Calculations on Mo3S5Se (P3m1) with optPBE-vdW yield a hole effective mass (harmonic mean over directions) of 1.061 m_e.

Calculations on In3GaSe3S (Cm) with r2SCAN+rVV10 yield a hole effective mass (harmonic mean over directions) of 0.269 m_e.

With HISS, we obtain for In4P2BiSb (P-4m2, no. 115) (remark: doubtful: the gap is so narrow that the bands may be inverted) a hole effective mass (harmonic mean over directions) of 0.054 m_e.

Calculations on RbAgF2 (rubidium silver fluoride) (R-3m, no. 166) with BEEF-vdW yield a hole effective mass (harmonic mean over directions) of 5.603 m_e, a Voigt–Reuss–Hill shear modulus of 3.26 GPa, an isotropic Young's modulus in the Voigt–Reuss–Hill (VRH) scheme of 9.13 GPa, an elastic modulus C11 of 16.50 GPa and an elastic modulus C12 of 9.22 GPa.

Calculations on Pb7ZnTe8 (lead zinc telluride) (Pmmm, no. 47) with r2SCAN yield a hole effective mass (harmonic mean over directions) of 0.107 m_e.

Calculations on LaScInN3 (lanthanum scandium indium nitride) (Imm2, no. 44) with LDA (remark: doubtful: the gap is so narrow that the bands may be inverted) yield a hole effective mass (harmonic mean over directions) of 0.625 m_e.

Calculations on K2PdO3 (potassium palladium oxide) (C2/m, no. 12) with r2SCAN+D3(BJ)-ATM (remark: doubtful) yield a hole effective mass (harmonic mean over directions) of 1.889 m_e.

Calculations on Rb2TeBr4 (I4/mmm, no. 139) with PBEsol (remark: doubtful) yield a hole effective mass (harmonic mean over directions) of 4.001 m_e.